{"formula": "Co4PdAl5", "sg": "P4/mmm", "case": "(110) surface, 7.9 Å film", "xc": "BEEF-vdW", "electron work function [eV]": 5.02}
{"formula": "Mn₆Ge₂P", "sg": "P6̄2m", "case": "(101̄0) surface plane, film 16.4 angstroms in thickness", "xc": "HSEsol", "electron work function [eV]": 4.33}
{"formula": "Fe3Pt2", "case": "(001) film, about 9 Å thick ({100} on the underlying cubic axes), with Mn for the outermost Fe", "xc": "r²SCAN", "electron work function [eV]": 4.25}
{"formula": "Ag₂Al₃", "sg": "R3̄m", "case": "(101̄1) surface plane, film 10.2 angstroms in thickness", "xc": "OFR2", "electron work function [eV]": 4.22}
{"formula": "Au₃Ag₄", "case": "slab cut parallel to the (001) plane, thickness: approx. 12 Å", "xc": "PBEsol", "electron work function [eV]": 4.58}
{"formula": "full-Heusler TiFe₂Si", "case": "(110) surface plane, film 9.9 angstroms in thickness", "xc": "HSE03", "electron work function [eV]": 4.16}
{"formula": "Y₆PSe₃S₂", "sg": "C2/m", "case": "(010) surface plane, film 11.8 angstroms in thickness", "xc": "HSE06", "electron work function [eV]": 2.42}
{"formula": "Ag₄Cu", "sg": "P4/mmm", "case": "(101) surface plane, film 8.4 angstroms in thickness", "xc": "PBEsol", "electron work function [eV]": 4.42}
{"formula": "YZr5In6", "sg": "Immm", "case": "(001) surface, 20.0 Å film", "xc": "HSE06", "electron work function [eV]": 3.94}
{"formula": "SrGaBi", "sg": "Pnma", "case": "(100) surface, 12.5 Å film", "xc": "r²SCAN", "electron work function [eV]": 3.91}
{"formula": "BaCaIrGa", "sg": "R3m", "case": "(112̄0) surface plane, film 8.6 angstroms in thickness", "xc": "PBEsol", "electron work function [eV]": 2.93}
{"formula": "Ta7Cr6", "case": "(10-11) film, about 8 Å thick, with W for the outermost Cr", "xc": "MS1", "electron work function [eV]": 4.12}
{"formula": "Mg₃Y₃PdCu₂", "sg": "P6̄2m", "case": "(101̄0) surface plane, film 12.8 angstroms in thickness", "xc": "vdW-DF2", "electron work function [eV]": 2.60}
{"formula": "LaZnNiGe₂", "sg": "I4̄m2", "case": "(100) surface plane, film 4.1 angstroms in thickness", "xc": "vdW-DF2", "remark": "doubtful", "electron work function [eV]": 4.19}
{"formula": "W2Mo3S2Se8", "case": "Bi substituting for Mo (site 3 of 3) in a sheet, 1 in 6", "xc": "HSE06", "remark": "doubtful: a missing or small moment may come from starting with too little spin, or none", "electron work function [eV]": 5.02}
{"formula": "Hf₄VGa₃", "sg": "I4/mcm", "case": "(101) surface plane, film 11.6 angstroms in thickness", "xc": "PBEsol", "electron work function [eV]": 3.83}
{"formula": "ZrTiGe", "sg": "I4/mmm", "case": "(001) surface plane, film 14.8 angstroms in thickness", "xc": "optB88-vdW", "electron work function [eV]": 2.93}
{"formula": "V₈Pt", "sg": "I4/mmm", "case": "(101) surface plane, film 5.7 angstroms in thickness", "xc": "HSE06", "electron work function [eV]": 3.76}
{"formula": "SrCaAuAg", "case": "slab cut parallel to the (110) plane, thickness of about 8 Å, with substitution of the outermost Ag by Zn", "xc": "PBEsol+D3(BJ)", "electron work function [eV]": 2.82}
{"formula": "NbRhNi", "sg": "Amm2", "case": "(010) surface, 7.2 Å film", "xc": "r2SCAN+rVV10", "electron work function [eV]": 4.37}
{"formula": "TaWN", "sg": "P31m", "case": "(101̄0) surface plane, film 4.5 angstroms in thickness", "xc": "optB88-vdW", "electron work function [eV]": 4.16}
{"formula": "Sc₃NiZn₂", "sg": "P4/mmm", "case": "(110) surface plane, film 9.1 angstroms in thickness", "xc": "BEEF-vdW", "electron work function [eV]": 3.81}
{"formula": "Zr₄Al", "sg": "I4/m", "case": "(001) surface plane, film 8.5 angstroms in thickness", "xc": "r²SCAN", "electron work function [eV]": 3.69}
{"formula": "Ti₄CO", "sg": "I4₁md", "case": "(110) surface plane, film 7.4 angstroms in thickness", "xc": "r²SCAN", "electron work function [eV]": 3.33}